A neutral Ni vacancy (site 2 of 2) in SrNi₂TeO₆ (No. 146) (40 atoms per supercell, pure elements as reference) was studied in r2SCAN+rVV10, where its E_f equals 2.52 eV.
A neutral Ag vacancy in NaAg₃HfS₄ (No. 215) (36 atoms per supercell, pure elements as reference) was studied in DFT-r2SCAN, where its E_f equals 1.23 eV.
Within DFT-r2SCAN, a neutral Pt vacancy (site 5 of 5) in NbMoPt₁₄ (No. 123) (32 atoms per supercell, pure elements as reference) is found to have an E_f of 1.32 eV.
Within DFT (LDA), a neutral Cu interstitial defect in ordered GaTe₀.₃₇₅Se₀.₆₂₅ (No. 6) (32 atoms per supercell, pure elements as reference) (remark: doubtful: it includes the strain energy of another functional's geometry) is found to have an E_f of 1.38 eV.
Within DFT-HSE06, a neutral Si interstitial in Ge2Si5C5 (P3m1) (48-atom cell, from the pure elements) (remark: doubtful: it includes the strain energy of another functional's geometry) is found to have an E_f of 2.01 eV.
Within AM05, a neutral Co vacancy (site 1 of 4) in WCo₄NiSi₉ (No. 160) (45 atoms per supercell, pure elements as reference) (remark: doubtful: it includes the strain energy of another functional's geometry) is found to have an E_f of 2.80 eV.
Within SCAN+rVV10, a neutral In-on-Sb antisite defect in Pd₆InSb (No. 123) (32 atoms per supercell, pure elements as reference) (remark: doubtful: it includes the strain energy of another functional's geometry) is found to have an E_f of 0.02 eV.
A neutral Co vacancy (site 1 of 4) in TiTaIr₂Co₄ (No. 25) (32 atoms per supercell, pure elements as reference) was studied in PET-OMat-S (machine-learned potential), where its E_f equals 2.10 eV.